Computed values

Formula, System, Functional, Result
hydroxylated monoclinic HfO₂ (1̄11) facet with 2.3 terminal OH and 2.3 μ-OH groups per nm², "C atom (bonded to 2 H and 2 F) of intact adsorbed CH2F2, adsorption density 0.76 nm⁻²", r2SCAN on r2SCAN+rVV10 geometries, Bader effective charge of carbon in the ground state 1.07 e
Si(CH₃)(OH)₂-OSiH₃ cluster (model of a low-k organosilicate) at the intermediate of aqueous Si-O bond cleavage by the OH⁻ anion, "no further explicit waters, etchant at 1 mol/L, associative path; at this point: adduct", B3LYP-D4/C-PCM, Si(central)–O(leaving) bond length 1.820 Å